Relaxed structures from a DFT study of interstitial Li in Ge4SeS3 (P-1)

They can include metastable forms and reference structures, such as a clean host or a free molecule. Learned potentials proposed many of the starting structures, and made any amorphous part.

A periodic cell (Ge32LiS24Se8, charge +1), relaxed in r2SCAN+rVV10:
65
Lattice="2.3529 -11.3034 -0.0003 -11.5463 -0.0593 -0.0006 -3.515 2.8268 -10.6645" pbc="T T T"
Ge -6.892 -7.381 -9.488
Ge -1.106 -7.38 -9.527
Ge -13.741 -1.909 -9.456
Ge -5.712 1.061 -9.487
Ge -10.3 -4.646 -9.364
Ge -4.57 -4.583 -9.413
Ge -8.011 -1.783 -9.419
Ge -11.355 0.991 -9.413
S -13.747 0.528 -9.214
S -9.219 -7.89 -9.097
S -3.485 -7.815 -9.145
S -12.701 -5.047 -9.077
S -6.954 -4.971 -9.079
S -10.385 -2.225 -9.079
S -4.598 -2.189 -9.103
S -8.069 0.646 -9.085
S -5.016 0.575 -7.14
Se -0.499 -7.853 -7.044
Se -6.404 -7.766 -6.977
S -9.778 -5.052 -7.006
S -4.036 -4.977 -7.033
S -10.894 0.601 -7.027
Se -1.73 -2.153 -6.932
Se -7.51 -2.118 -6.925
Ge -2.572 0.883 -6.9
Ge -3.986 -7.306 -6.82
Ge -9.569 -7.45 -6.719
Ge -1.624 -4.682 -6.706
Ge -7.406 -4.649 -6.697
Ge -10.754 -1.809 -6.706
Ge -4.978 -1.806 -6.727
Ge -8.528 0.996 -6.717
Li -2.339 -8.876 -5.718
Ge -9.925 -9.566 -3.956
Ge -11.085 -3.914 -3.968
Ge -5.325 -3.85 -3.963
Ge -8.867 -1.129 -3.954
Ge -3.077 -1.087 -3.965
Ge -7.712 -6.771 -3.943
Ge -4.261 -9.494 -3.777
Ge -1.965 -6.673 -3.814
Se -12.112 -0.786 -3.755
S -7.557 -9.178 -3.656
Se -10.981 -6.444 -3.72
Se -5.188 -6.382 -3.746
S -8.712 -3.531 -3.654
S -2.945 -3.486 -3.669
Se -6.361 -0.703 -3.71
S -1.864 -9.085 -3.457
S 1.188 -9.166 -1.568
S -8.083 -6.354 -1.577
S -5.785 -3.528 -1.594
S -0.024 -3.504 -1.604
S -9.257 -0.693 -1.587
S -3.452 -0.704 -1.574
S -4.702 -9.135 -1.477
S -2.354 -6.266 -1.497
Ge -7.097 -9.584 -1.281
Ge -8.178 -3.931 -1.304
Ge -2.421 -3.836 -1.299
Ge -11.62 -1.152 -1.266
Ge -10.452 -6.797 -1.234
Ge -4.758 -6.684 -1.221
Ge -5.838 -1.12 -1.232
Ge -1.155 -9.625 -1.104

A periodic cell (Ge32LiS24Se8, charge +1), relaxed in r2SCAN+rVV10:
65
Lattice="2.3529 -11.3034 -0.0003 -11.5463 -0.0593 -0.0006 -3.515 2.8268 -10.6645" pbc="T T T"
Ge -1.083 -7.398 -9.422
Ge -10.328 -4.658 -9.365
Ge -8.036 -1.804 -9.432
Ge -2.258 -1.758 -9.423
Ge -5.692 1.027 -9.36
Ge -6.767 -7.457 -9.26
Ge -4.526 -4.625 -9.344
Ge -11.436 0.926 -9.216
S -3.454 -7.855 -9.074
S -12.72 -5.04 -9.067
S -10.413 -2.231 -9.093
S -4.63 -2.203 -9.09
S -8.096 0.623 -9.099
S -6.914 -5.051 -9.038
S -13.839 0.598 -9.046
S -9.17 -7.934 -8.892
S -9.807 -5.01 -6.992
S -4 -5.029 -6.987
S -5.178 0.628 -7.003
Se -0.62 -7.771 -6.92
Se -7.541 -2.154 -6.941
Se -1.759 -2.128 -6.932
S -10.912 0.559 -6.922
Se -6.315 -7.829 -6.838
Ge -3.803 -7.427 -6.684
Ge -7.422 -4.669 -6.687
Ge -1.627 -4.647 -6.689
Ge -10.781 -1.861 -6.702
Ge -5.022 -1.778 -6.721
Ge -8.519 0.93 -6.706
Ge -2.809 1.006 -6.69
Ge -9.713 -7.372 -6.542
Ge -5.266 -3.908 -4.065
Ge -3.075 -1.159 -4.056
Ge -8.843 -1.149 -4.056
Ge -4.156 -9.573 -4.048
Ge -10.063 -9.536 -4.001
Ge -1.968 -6.763 -3.958
Ge -7.769 -6.669 -3.985
Ge -11.104 -3.883 -3.969
S -7.689 -9.096 -3.804
Se -5.222 -6.41 -3.761
Se -12.155 -0.757 -3.769
Se -6.346 -0.781 -3.761
S -1.815 -9.171 -3.665
Se -10.992 -6.414 -3.737
S -2.899 -3.553 -3.708
S -8.718 -3.523 -3.662
S -4.795 -9.117 -1.71
S -5.735 -3.605 -1.658
S -9.385 -0.589 -1.716
S 1.09 -9.146 -1.604
S -8.118 -6.336 -1.586
S -2.348 -6.344 -1.588
S -0.029 -3.484 -1.6
S -3.436 -0.73 -1.649
Ge -7.261 -9.418 -1.501
Ge -1.296 -9.592 -1.311
Ge -4.736 -6.708 -1.259
Ge -8.169 -3.91 -1.308
Ge -2.42 -3.916 -1.323
Ge -5.698 -1.274 -1.32
Ge -0.169 -1.067 -1.273
Ge 1.044 -6.72 -1.232
Li -5.175 -11.095 -0.484

A periodic cell (Ge32LiS24Se8, charge +1), relaxed in r2SCAN+rVV10:
65
Lattice="2.3529 -11.3034 -0.0003 -11.5463 -0.0593 -0.0006 -3.515 2.8268 -10.6645" pbc="T T T"
Ge -12.56 -7.488 -9.465
Ge -6.895 -7.427 -9.521
Ge -10.38 -4.565 -9.464
Ge -4.573 -4.586 -9.511
Ge -8.126 -1.722 -9.474
Ge -2.295 -1.753 -9.431
Ge -11.496 1.013 -9.372
Ge -5.688 0.954 -9.389
S -3.392 -7.921 -9.199
S -6.975 -4.989 -9.164
S -9.244 -7.859 -9.107
S -12.711 -5.057 -9.11
S -10.49 -2.16 -9.096
S -4.676 -2.197 -9.096
S -13.887 0.605 -9.075
S -8.109 0.668 -9.084
S -3.914 -5.122 -7.156
S -9.86 -4.999 -7.084
Se -6.29 -7.819 -7.03
Se -7.619 -2.083 -6.972
S -10.971 0.64 -7.008
S -5.176 0.6 -7.011
Se -0.566 -7.777 -6.948
Ge -3.705 -7.557 -6.877
Se -1.815 -2.131 -6.933
Ge -7.6 -4.534 -6.847
Ge -9.6 -7.419 -6.743
Ge -1.581 -4.652 -6.733
Ge -10.854 -1.765 -6.704
Ge -5.061 -1.802 -6.718
Ge -8.59 0.972 -6.701
Ge -2.795 0.989 -6.701
Li -5.703 -5.711 -5.774
Ge -9.931 -9.54 -3.967
Ge -4.156 -9.505 -3.963
Ge -11.137 -3.885 -3.96
Ge -8.913 -1.108 -3.963
Ge -3.131 -1.104 -3.956
Ge -1.955 -6.753 -3.944
Ge -7.74 -6.763 -3.846
Se -10.986 -6.413 -3.756
Ge -5.351 -3.828 -3.791
Se -6.397 -0.739 -3.754
S -1.779 -9.152 -3.679
S -8.759 -3.513 -3.673
Se -12.167 -0.765 -3.738
S -7.556 -9.153 -3.638
S -2.986 -3.506 -3.608
Se -5.223 -6.382 -3.507
S -4.61 -9.233 -1.569
S 1.125 -9.138 -1.606
S -0.042 -3.488 -1.586
S -9.28 -0.701 -1.59
S -3.521 -0.666 -1.595
S -8.157 -6.321 -1.521
S -2.267 -6.338 -1.547
S -5.869 -3.478 -1.504
Ge -7.017 -9.591 -1.289
Ge -1.258 -9.556 -1.33
Ge 1.013 -6.723 -1.256
Ge -8.292 -3.882 -1.299
Ge -2.418 -3.91 -1.26
Ge -11.654 -1.128 -1.251
Ge -5.903 -1.04 -1.251
Ge -4.587 -6.854 -0.991

A periodic cell (Ge32LiS24Se8, charge +1), relaxed in r2SCAN+rVV10:
65
Lattice="2.3529 -11.3034 -0.0003 -11.5463 -0.0593 -0.0006 -3.515 2.8268 -10.6645" pbc="T T T"
Li -2.93 -5.923 -10.222
Ge -6.834 -7.413 -9.437
Ge -8.051 -1.785 -9.43
Ge -2.305 -1.789 -9.446
Ge -11.462 0.972 -9.363
Ge -5.685 0.976 -9.353
Ge -10.254 -4.67 -9.346
Ge -4.7 -4.483 -9.254
Ge -12.408 -7.654 -9.248
S -9.201 -7.896 -9.083
S -10.426 -2.251 -9.093
S -13.866 0.569 -9.066
S -8.088 0.637 -9.078
S -3.321 -7.912 -8.989
S -12.606 -5.178 -8.974
S -6.987 -4.976 -9.01
S -4.714 -2.136 -9.04
Se -6.332 -7.8 -6.951
S -9.786 -5.075 -6.982
S -4.05 -4.987 -6.957
Se -1.785 -2.155 -6.955
S -10.937 0.58 -7.001
S -5.177 0.639 -6.984
Se -7.594 -2.125 -6.912
Se -0.488 -7.856 -6.807
Ge -9.527 -7.481 -6.692
Ge -10.812 -1.836 -6.721
Ge -2.781 0.909 -6.673
Ge -8.551 0.97 -6.706
Ge -3.86 -7.386 -6.638
Ge -7.452 -4.637 -6.61
Ge -1.673 -4.644 -6.628
Ge -5.091 -1.744 -6.635
Ge -9.823 -9.637 -4.159
Ge -4.215 -9.532 -3.997
Ge -7.683 -6.798 -3.993
Ge -1.972 -6.717 -3.956
Ge -11.11 -3.874 -3.994
Ge -5.332 -3.872 -3.975
Ge -8.887 -1.136 -3.978
Ge -3.093 -1.124 -3.988
S -1.831 -9.145 -3.758
Se -10.982 -6.409 -3.821
Se -5.182 -6.398 -3.752
Se -12.121 -0.825 -3.763
Se -6.379 -0.745 -3.759
S -7.5 -9.207 -3.706
S -8.733 -3.537 -3.686
S -2.951 -3.521 -3.674
S 1.104 -9.14 -1.808
S -4.636 -9.182 -1.609
S -8.111 -6.369 -1.63
S -2.323 -6.334 -1.573
S -5.815 -3.527 -1.604
S -0.031 -3.513 -1.607
S -9.25 -0.724 -1.601
S -3.502 -0.661 -1.631
Ge -1.319 -9.556 -1.475
Ge -10.484 -6.747 -1.4
Ge -7.028 -9.606 -1.33
Ge -4.706 -6.763 -1.256
Ge -8.204 -3.944 -1.329
Ge -2.426 -3.904 -1.317
Ge -11.624 -1.148 -1.26
Ge -5.873 -1.111 -1.27

A periodic cell (Ge72LiS54Se18, charge +1), relaxed in r2SCAN+rVV10:
145
Lattice="6.8548 8.5378 -10.6638 6.9353 8.5062 10.6651 10.3842 -8.4173 -10.6642" pbc="T T T"
Ge 14.426 1.276 -17.504
Li 16.061 -0.29 -16.383
Ge 13.088 4.745 -14.623
Ge 18.851 4.772 -14.613
Ge 16.454 1.933 -14.475
Se 14.391 -3.403 -14.353
Ge 14.156 -0.888 -14.437
Se 13.226 2.212 -14.393
Se 18.971 2.243 -14.368
S 15.459 5.105 -14.316
S 21.222 5.132 -14.328
S 16.554 -0.486 -14.122
S 10.304 2.233 -12.252
S 12.591 5.067 -12.262
S 11.462 -3.412 -12.234
S 16.045 2.316 -12.158
S 18.358 5.1 -12.247
S 13.697 -0.562 -12.141
Ge 10.203 4.658 -11.98
Ge 11.297 -0.993 -11.937
Ge 13.647 1.888 -11.88
Ge 15.963 4.747 -11.941
Ge 12.541 7.489 -11.921
Ge 18.307 7.515 -11.917
Ge 10.457 -7.308 -9.51
Ge 8.179 3.885 -9.456
Ge 21.986 6.881 -9.462
Ge 12.819 -4.52 -9.36
Ge 9.301 -1.695 -9.416
Ge 15.071 -1.645 -9.403
Ge 11.643 1.131 -9.351
Ge 13.922 4.006 -9.411
Ge 19.694 4.028 -9.419
Ge 10.557 6.779 -9.409
Ge 16.251 6.833 -9.361
Ge 17.411 1.179 -9.345
S 8.161 6.327 -9.211
S 10.42 -4.917 -9.08
S 12.701 -2.102 -9.066
S 9.255 0.72 -9.066
S 15.023 0.774 -9.055
S 11.545 3.558 -9.077
S 17.32 3.601 -9.067
S 13.868 6.424 -9.067
S 19.631 6.456 -9.084
S 10.387 9.201 -9.095
S 16.107 9.255 -9.087
S 21.868 9.309 -9.146
S 5.344 6.267 -7.125
S 7.525 -4.927 -7.039
S 6.388 0.69 -7.008
S 12.158 0.711 -6.999
S 11.001 6.364 -7.028
S 16.79 6.415 -6.997
Se 7.522 9.155 -7.042
Se 18.934 9.315 -6.967
Se 9.791 -2.101 -6.926
Se 8.629 3.566 -6.946
Se 14.399 3.611 -6.93
Ge 7.782 6.577 -6.892
Se 13.207 9.262 -6.94
Ge 9.928 -4.626 -6.714
Ge 6.513 -1.709 -6.707
Ge 12.304 -1.696 -6.699
Ge 8.76 1.033 -6.7
Ge 14.532 1.08 -6.689
Ge 5.387 3.871 -6.726
Ge 11.143 3.961 -6.713
Ge 16.913 4.006 -6.701
Ge 13.371 6.738 -6.7
Ge 19.155 6.775 -6.715
Ge 10.011 9.602 -6.723
Ge 15.705 9.67 -6.712
Ge 8.466 -1.029 -3.964
Ge 14.232 -1 -3.961
Ge 5.056 1.867 -3.956
Ge 10.826 1.884 -3.969
Ge 16.6 1.925 -3.97
Ge 13.055 4.65 -3.962
Ge 15.419 7.57 -3.972
Ge 14.244 13.225 -3.975
Ge 7.291 4.637 -3.937
Ge 18.82 4.693 -3.933
Ge 9.635 7.533 -3.94
Ge 11.866 10.303 -3.949
Ge 17.645 10.333 -3.946
Se 5.196 -0.662 -3.745
Se 10.974 -0.643 -3.74
S 7.426 2.238 -3.669
S 13.197 2.246 -3.678
S 18.971 2.291 -3.663
Se 9.799 5.008 -3.737
Se 15.564 5.045 -3.738
S 12.003 7.899 -3.668
S 17.794 7.931 -3.651
Se 14.377 10.697 -3.74
S 16.621 13.583 -3.667
S 2.284 -0.649 -1.602
S 8.059 -0.617 -1.598
S 13.828 -0.586 -1.592
S 4.559 2.172 -1.588
S 10.334 2.203 -1.597
S 16.097 2.229 -1.6
S 6.89 4.992 -1.556
S 12.646 5.058 -1.591
S 9.19 7.844 -1.558
S 14.919 7.875 -1.605
S 11.474 10.715 -1.583
S 13.749 13.525 -1.61
Ge 2.17 1.769 -1.311
Ge 7.947 1.803 -1.308
Ge 13.706 1.838 -1.319
Ge 16.026 4.644 -1.253
Ge 12.531 7.479 -1.307
Ge 14.862 10.29 -1.259
Ge 11.362 13.138 -1.311
Ge 13.701 15.944 -1.27
Ge 4.504 4.577 -1.212
Ge 10.275 4.618 -1.247
Ge 9.107 10.27 -1.224
Ge 6.852 7.379 -1.109
Ge 5.896 1.129 1.23
Ge 11.603 1.183 1.19
Ge 13.932 4.004 1.245
Ge 10.475 6.803 1.243
Ge 8.202 3.931 1.297
Ge 12.803 9.594 1.29
S 5.814 3.543 1.594
S 11.555 3.594 1.574
S 8.094 6.36 1.577
S 13.854 6.407 1.58
S 10.412 9.217 1.594
S 12.726 12.011 1.57
S 2.952 3.462 3.663
S 8.712 3.532 3.662
Se 5.178 6.373 3.737
Se 10.941 6.415 3.734
S 7.549 9.177 3.669
Se 9.8 12.066 3.735
Ge 5.324 3.846 3.965
Ge 11.082 3.89 3.959
Ge 7.684 6.773 3.954
Ge 9.924 9.532 3.966
Ge 9.623 7.452 6.698
Se 6.358 7.814 6.92

A periodic cell (Ge32LiS24Se8, charge +1), relaxed in r2SCAN+rVV10:
65
Lattice="2.3529 -11.3034 -0.0003 -11.5463 -0.0593 -0.0006 -3.515 2.8268 -10.6645" pbc="T T T"
Li -8.69 -5.966 -10.206
Ge -12.599 -7.426 -9.439
Ge -8.061 -1.799 -9.436
Ge -2.267 -1.746 -9.422
Ge -5.679 1.024 -9.36
Ge -4.471 -4.625 -9.34
Ge -10.469 -4.495 -9.266
Ge -11.439 0.952 -9.344
Ge -6.624 -7.611 -9.237
S -3.418 -7.846 -9.073
S -4.642 -2.205 -9.085
S -13.844 0.617 -9.075
S -8.082 0.618 -9.059
S -9.082 -7.938 -8.975
S -6.827 -5.128 -8.97
S -12.756 -4.991 -9.014
S -10.472 -2.152 -9.039
S -9.809 -5.006 -6.963
S -3.997 -5.021 -6.976
S -10.931 0.615 -6.976
S -5.15 0.63 -7
Se -0.548 -7.755 -6.95
Se -7.544 -2.167 -6.948
Se -1.804 -2.083 -6.905
Se -6.25 -7.869 -6.799
Ge -3.743 -7.425 -6.678
Ge -5.023 -1.784 -6.712
Ge -8.537 0.894 -6.663
Ge -2.766 1.017 -6.704
Ge -9.625 -7.4 -6.628
Ge -7.438 -4.662 -6.625
Ge -1.658 -4.595 -6.611
Ge -10.846 -1.769 -6.628
Ge -4.049 -9.582 -4.141
Ge -9.983 -9.544 -3.994
Ge -7.744 -6.718 -3.95
Ge -1.904 -6.75 -3.981
Ge -11.091 -3.887 -3.969
Ge -5.322 -3.825 -3.993
Ge -8.854 -1.133 -3.983
Ge -3.096 -1.094 -3.977
S -7.6 -9.15 -3.757
Se -5.207 -6.359 -3.811
Se -12.138 -0.756 -3.754
Se -6.337 -0.769 -3.754
S -1.724 -9.159 -3.698
Se -10.947 -6.413 -3.743
S -8.71 -3.531 -3.667
S -2.944 -3.493 -3.679
S -4.672 -9.138 -1.795
S 1.146 -9.139 -1.602
S -8.081 -6.344 -1.562
S -2.328 -6.32 -1.619
S -5.79 -3.523 -1.605
S -0.024 -3.483 -1.598
S -9.269 -0.667 -1.628
S -3.467 -0.678 -1.599
Ge -7.096 -9.562 -1.475
Ge -4.705 -6.688 -1.388
Ge -1.248 -9.561 -1.326
Ge -8.185 -3.911 -1.31
Ge -2.414 -3.895 -1.322
Ge -11.635 -1.126 -1.263
Ge -5.839 -1.101 -1.253
Ge -10.466 -6.78 -1.247

A periodic cell (Ge32LiS24Se8, charge +1), relaxed in HSE06:
65
Lattice="2.3529 -11.3034 -0.0003 -11.5463 -0.0593 -0.0006 -3.515 2.8268 -10.6645" pbc="T T T"
Ge -6.907 -7.376 -9.471
Ge -1.12 -7.373 -9.511
Ge -5.724 1.066 -9.472
Ge -10.303 -4.641 -9.366
Ge -4.579 -4.579 -9.409
Ge -8.024 -1.779 -9.413
Ge -2.211 -1.838 -9.442
Ge -11.368 0.998 -9.407
S -13.755 0.537 -9.206
S -9.232 -7.887 -9.084
S -3.494 -7.812 -9.143
S -12.701 -5.04 -9.079
S -6.959 -4.967 -9.077
S -10.393 -2.225 -9.074
S -4.607 -2.189 -9.087
S -8.079 0.647 -9.088
S -5.021 0.584 -7.14
Se -6.412 -7.772 -6.973
Se -0.515 -7.85 -7.042
S -9.78 -5.047 -7.019
S -4.03 -4.973 -7.043
S -10.903 0.599 -7.037
Se -1.741 -2.15 -6.934
Se -7.521 -2.119 -6.926
Ge -2.586 0.884 -6.899
Ge -3.995 -7.299 -6.835
Ge -9.581 -7.439 -6.717
Ge -7.413 -4.651 -6.704
Ge -1.626 -4.681 -6.716
Ge -10.764 -1.805 -6.71
Ge -4.992 -1.797 -6.72
Ge -8.542 0.988 -6.728
Li -2.346 -8.869 -5.726
Ge -11.076 -3.91 -3.96
Ge -5.317 -3.852 -3.953
Ge -8.855 -1.135 -3.951
Ge -3.062 -1.101 -3.959
Ge -9.91 -9.565 -3.946
Ge -7.7 -6.776 -3.942
Ge -4.248 -9.502 -3.772
Ge -1.947 -6.683 -3.813
Se -12.1 -0.786 -3.753
Se -10.967 -6.441 -3.719
Se -5.18 -6.384 -3.741
S -2.943 -3.494 -3.656
Se -6.349 -0.711 -3.71
S -7.547 -9.177 -3.646
S -8.708 -3.532 -3.646
S -1.859 -9.092 -3.47
S 1.196 -9.169 -1.57
S -8.074 -6.35 -1.585
S -5.785 -3.534 -1.594
S -0.018 -3.51 -1.606
S -9.249 -0.694 -1.596
S -3.446 -0.707 -1.582
S -4.696 -9.14 -1.482
S -2.347 -6.263 -1.507
Ge -7.084 -9.588 -1.286
Ge -8.175 -3.93 -1.306
Ge -2.413 -3.84 -1.3
Ge -11.605 -1.16 -1.274
Ge -10.437 -6.802 -1.244
Ge -4.741 -6.693 -1.233
Ge -5.827 -1.126 -1.242
Ge -1.146 -9.63 -1.13

A periodic cell (Ge32LiS24Se8, net moment 1 μB), relaxed in HSE06:
65
Lattice="2.3529 -11.3034 -0.0003 -11.5463 -0.0593 -0.0006 -3.515 2.8268 -10.6645" pbc="T T T"
Ge -6.9 -7.356 -9.457
Ge -1.114 -7.362 -9.5
Ge -5.715 1.055 -9.453
Ge -10.281 -4.615 -9.375
Ge -4.554 -4.557 -9.415
Ge -13.731 -1.907 -9.448
Ge -7.996 -1.783 -9.418
Ge -11.369 0.984 -9.389
S -3.492 -7.804 -9.151
S -13.763 0.542 -9.202
S -9.227 -7.879 -9.086
S -12.688 -5.029 -9.085
S -6.945 -4.949 -9.085
S -10.378 -2.21 -9.083
S -4.593 -2.177 -9.094
S -8.08 0.657 -9.095
S -5.038 0.558 -7.095
Se -0.53 -7.859 -7.026
Se -6.412 -7.775 -6.96
S -9.786 -5.043 -7.026
S -4.032 -4.978 -7.046
S -10.905 0.567 -7.005
Se -1.749 -2.159 -6.923
Se -7.531 -2.115 -6.914
Ge -2.606 0.851 -6.885
Ge -3.993 -7.3 -6.847
Ge -9.594 -7.432 -6.729
Ge -1.61 -4.685 -6.708
Ge -7.4 -4.643 -6.697
Ge -10.739 -1.848 -6.679
Ge -4.966 -1.837 -6.688
Ge -8.547 0.96 -6.729
Li -2.354 -8.879 -5.729
Ge -11.082 -3.88 -3.974
Ge -5.321 -3.821 -3.969
Ge -8.877 -1.113 -3.979
Ge -3.082 -1.076 -3.994
Ge -9.909 -9.579 -3.947
Ge -7.697 -6.776 -3.938
Ge -4.247 -9.512 -3.772
Ge -1.946 -6.677 -3.812
Se -5.184 -6.371 -3.767
Se -12.088 -0.792 -3.756
Se -10.973 -6.431 -3.741
S -8.707 -3.509 -3.669
S -2.94 -3.467 -3.685
Se -6.342 -0.715 -3.706
S -7.541 -9.181 -3.647
S -1.852 -9.089 -3.482
S 1.183 -9.184 -1.568
S -8.072 -6.348 -1.585
S -5.784 -3.532 -1.589
S -0.019 -3.512 -1.6
S -9.267 -0.71 -1.584
S -3.461 -0.716 -1.573
S -4.699 -9.149 -1.483
S -2.345 -6.262 -1.506
Ge -7.094 -9.615 -1.283
Ge -10.435 -6.808 -1.257
Ge -8.183 -3.912 -1.312
Ge -2.422 -3.823 -1.31
Ge -11.631 -1.162 -1.26
Ge -4.739 -6.69 -1.246
Ge -5.85 -1.124 -1.223
Ge -1.162 -9.654 -1.127

A periodic cell (Ge32LiS24Se8, charge +1), relaxed in DD-RSH-CAM:
65
Lattice="2.3529 -11.3034 -0.0003 -11.5463 -0.0593 -0.0006 -3.515 2.8268 -10.6645" pbc="T T T"
Ge -6.911 -7.376 -9.482
Ge -1.121 -7.373 -9.522
Ge -2.212 -1.838 -9.452
Ge -5.723 1.064 -9.48
Ge -10.303 -4.643 -9.371
Ge -4.578 -4.579 -9.415
Ge -8.026 -1.779 -9.422
Ge -11.367 0.994 -9.414
S -13.755 0.537 -9.213
S -9.236 -7.889 -9.086
S -3.497 -7.812 -9.148
S -12.703 -5.038 -9.084
S -6.96 -4.965 -9.082
S -10.396 -2.225 -9.076
S -4.608 -2.187 -9.089
S -8.081 0.648 -9.093
S -5.017 0.584 -7.141
Se -6.417 -7.771 -6.975
Se -0.518 -7.848 -7.044
S -9.781 -5.048 -7.018
S -4.03 -4.971 -7.043
S -10.903 0.598 -7.036
Se -7.524 -2.116 -6.926
Se -1.744 -2.147 -6.933
Ge -2.581 0.882 -6.899
Ge -3.995 -7.298 -6.832
Ge -9.58 -7.441 -6.712
Ge -7.412 -4.652 -6.701
Ge -1.623 -4.682 -6.713
Ge -10.762 -1.806 -6.705
Ge -4.989 -1.796 -6.715
Ge -8.54 0.986 -6.726
Li -2.343 -8.872 -5.725
Ge -11.077 -3.91 -3.964
Ge -5.318 -3.851 -3.956
Ge -8.857 -1.133 -3.956
Ge -3.064 -1.1 -3.964
Ge -9.911 -9.564 -3.948
Ge -7.701 -6.775 -3.946
Ge -4.251 -9.5 -3.772
Ge -1.951 -6.682 -3.815
Se -12.097 -0.789 -3.752
Se -10.965 -6.445 -3.719
Se -5.176 -6.386 -3.742
S -2.944 -3.494 -3.657
Se -6.346 -0.713 -3.71
S -7.547 -9.176 -3.646
S -8.709 -3.532 -3.646
S -1.861 -9.091 -3.469
S 1.199 -9.17 -1.564
S -8.071 -6.35 -1.582
S -5.783 -3.536 -1.589
S -0.017 -3.512 -1.602
S -9.246 -0.693 -1.593
S -3.443 -0.708 -1.579
S -4.695 -9.14 -1.475
S -2.344 -6.262 -1.502
Ge -7.086 -9.585 -1.279
Ge -8.176 -3.929 -1.3
Ge -2.414 -3.839 -1.294
Ge -11.603 -1.161 -1.265
Ge -10.435 -6.802 -1.234
Ge -4.74 -6.692 -1.223
Ge -5.825 -1.126 -1.233
Ge -1.147 -9.629 -1.12

A periodic cell (Ge32LiS24Se8, net moment 1 μB), relaxed in DD-RSH-CAM:
65
Lattice="2.3529 -11.3034 -0.0003 -11.5463 -0.0593 -0.0006 -3.515 2.8268 -10.6645" pbc="T T T"
Ge -6.908 -7.359 -9.474
Ge -1.118 -7.363 -9.519
Ge -13.74 -1.905 -9.458
Ge -5.721 1.054 -9.466
Ge -10.285 -4.625 -9.382
Ge -4.558 -4.56 -9.424
Ge -8.006 -1.782 -9.426
Ge -11.371 0.982 -9.398
S -3.5 -7.807 -9.153
S -13.765 0.54 -9.21
S -9.235 -7.885 -9.089
S -12.694 -5.028 -9.089
S -6.951 -4.95 -9.086
S -10.386 -2.215 -9.081
S -4.6 -2.177 -9.091
S -8.087 0.655 -9.098
S -5.026 0.561 -7.108
Se -0.528 -7.853 -7.036
Se -6.42 -7.772 -6.968
S -9.785 -5.044 -7.024
S -4.032 -4.972 -7.047
S -10.899 0.576 -7.009
Se -1.749 -2.153 -6.924
Se -7.531 -2.114 -6.916
Ge -2.592 0.856 -6.886
Ge -3.995 -7.299 -6.836
Ge -9.589 -7.436 -6.718
Ge -1.611 -4.687 -6.705
Ge -7.402 -4.648 -6.691
Ge -10.742 -1.838 -6.679
Ge -4.97 -1.829 -6.685
Ge -8.539 0.966 -6.721
Li -2.347 -8.883 -5.73
Ge -9.914 -9.573 -3.953
Ge -11.085 -3.887 -3.978
Ge -5.324 -3.827 -3.971
Ge -8.874 -1.117 -3.979
Ge -3.08 -1.081 -3.993
Ge -7.697 -6.776 -3.946
Ge -4.257 -9.503 -3.778
Ge -1.949 -6.676 -3.819
Se -5.177 -6.375 -3.759
Se -12.089 -0.793 -3.751
Se -10.966 -6.436 -3.734
S -8.71 -3.515 -3.667
S -2.943 -3.474 -3.681
Se -6.341 -0.714 -3.703
S -7.545 -9.181 -3.646
S -1.86 -9.088 -3.478
S 1.196 -9.179 -1.563
S -8.067 -6.348 -1.584
S -5.783 -3.54 -1.587
S -0.019 -3.517 -1.599
S -9.258 -0.704 -1.584
S -3.453 -0.713 -1.573
S -4.693 -9.146 -1.475
S -2.341 -6.26 -1.504
Ge -7.089 -9.605 -1.275
Ge -8.183 -3.914 -1.305
Ge -2.423 -3.823 -1.302
Ge -11.622 -1.165 -1.252
Ge -10.432 -6.804 -1.242
Ge -4.737 -6.688 -1.229
Ge -5.841 -1.13 -1.215
Ge -1.155 -9.645 -1.115
